Simulation summary

## Y4Au3Zn in P4/mmm, tetragonal, neutral Zn vacancy (V_Zn), 32 atoms per supercell, pure elements as reference
PET-MAD-S 1.6 (machine-learned potential) results
energy of formation: 1.3 eV

## Mg2Zn4S5Te in P3, trigonal, neutral Zn vacancy (V_Zn) (next to 4 S), 36 atoms per supercell, pure elements as reference
DFT (PBEsol) results
energy of formation: 4.2 eV

## CaAl2O4 in P2_1/m, monoclinic, Ga substituting for Ca (Ga_Ca), site fraction 1/4
DFT (PBEsol) results
cell parameter a: 5.587 Å
b: 3.753 Å
length of lattice vector c: 7.044 Å
doped-site bond distance d_avg, averaged over the 7 nearest neighbours: 2.477 Å
volume change per atom: 0.310 %

## Ba3SiO5 in I4/mcm, tetragonal, Li substituting for Si (Li_Si), site fraction 1/4
r2SCAN meta-GGA results
calculated widest gap in the density of states around EF: 3.200 eV
calculated energy gap between occupied and unoccupied states: 0.000 eV

## InAu2Sb in R-3m, rhombohedral, (11-20) slab, 10.4 Å slab
r²SCAN+SOC results
density of states within about 0.2 eV of the Fermi energy: 0.483 states/eV per atom

## Pd3PtNi4Sn8 in I4mm, tetragonal
DFT (PBEsol) results
E_form: -0.3 eV/atom

## CaNiSb2 in P4/nmm, neutral Ca vacancy, 32-atom cell, from the pure elements
BLYP results
remark: doubtful: it includes the strain energy of another functional's geometry
energy of formation: 2.4 eV

## NaPoSe2 in I41/amd
PET-MAD-S 1.6 (machine-learned potential) results
Voigt–Reuss–Hill shear modulus: 20.58 GPa
E_VRH: 52.91 GPa
single-crystal elastic constant C11: 104.3 GPa
single-crystal elastic constant C12: 21.05 GPa
single-crystal elastic constant C13: 12.36 GPa
single-crystal elastic constant C33: 75.84 GPa

## Sc6As4TeS in C2/m, monoclinic
r2SCAN meta-GGA results
E_form: -1.7 eV/atom

## InSb in P42/mnm, (001) surface, 11.6 Å film
HSE06 hybrid DFT results
calculated bandgap energy: 0.8 eV
lab value: bulk InSb (ZnS type, F-43m): band gap = 0.17 eV (298 K)

## Hf2PtGa2 in C2/m, monoclinic, (001) slab, 8.6 Å slab
HSE06 hybrid DFT results
calculated bandgap energy: 0.0 eV

## Au3Sn2Sb in C2/c, monoclinic, (100) slab, 10.2 Å slab
r²SCAN+D3(BJ)-ATM results
density of states within about 0.2 eV of the Fermi energy: 0.291 states/eV per atom

## Ba2Au4GaGe3 in P-4m2, neutral H interstitial, 30-atom cell
HSE06 hybrid DFT results
remark: doubtful: the average over energy may be far from the value at the Fermi level itself, and can even change the other way
density of states within about 0.4 eV of the Fermi energy: 0.372 states/eV per atom

## TaNbO5 in Pm, monoclinic, neutral O vacancy (V_O) (next to 2 Nb), 28-site supercell
revTPSS results
remark: doubtful: the moment doesn't fit the electron count, so bands are partly filled on this k-mesh
net spin magnetization integrated over the cell: 1.063 μ_B
maximum atom-resolved spin moment: 0.376 μ_B

## PtAu3, slab model of the (11-20) surface, ≈7-Å-thick layer, film plane {110} in the underlying cubic frame, outermost Au exchanged for Ni
HSE06 hybrid DFT results
calculated bandgap energy: 0.0 eV

## La3IrPt2 in C2/m, (100) surface, 6.9 Å film
HSE06 hybrid DFT results
work function φ: 3.2 eV